Simulation summary

Within PBEsol, calcium-doped ZrO<sub>2</sub> in the polar Pca2_1 phase, Ca on 3.12% of cation sites with compensating V_O on 1.56% of O sites (biaxially strained (-3%) (001) film, single Zr<sub>31</sub>CaO<sub>63</sub> SQS, coherent polarization reversal through the tetragonal structure) (remark: the same calculation in r2SCAN+rVV10 missed its lab check; real films switch at far lower fields) is found to have an intrinsic coercive field from the maximum slope of the switching path, forward of 8.4 MV/cm and an intrinsic E<sub>c</sub> from the steepest slope of the path (backward) of 7.9 MV/cm.